Calculated properties

monoclinic Ag2HgSnTeS3 [Cm]
functional: HSE06+D3
volume: 25.5 Å³ per atom

TiTa2O7 [P-1]
functional: HSE06 hybrid DFT
calculated least direct gap: 4.05 eV
density: 6.53 g/cm³
energy above competing phases: 0 meV/atom

ScNi4Ge [Cccm]
functional: r2SCAN meta-GGA
magnetic moment: 0.00 μB per atom

tetragonal TmMg2 [I4/mmm]
functional: r2SCAN meta-GGA
remark: 4f moments left out
largest atomic moment: 0.13 μB
magnetisation: 0.03 T
size of the spin polarisation at Fermi level: 3 %
lead of parallel spins over the best other order: 4.3 meV per magnetic atom

monoclinic AlTi2Se4 [P2_1/m]
functional: r2SCAN+rVV10
formation energy: -1.19 eV per atom

tetragonal Ba2GaHfO5F [I4mm], (001) facet
functional: r2SCAN meta-GGA
remark: may be polar
surface energy: 1.27 J/m²

Mo8Tc16AlSi7 [Fm-3m], no spin
functional: r2SCAN meta-GGA
formation energy: -0.31 eV per atom

monoclinic Zr5Ta3N11 [Cm]
functional: r2SCAN meta-GGA
magnetic moment: 0.00 μB per atom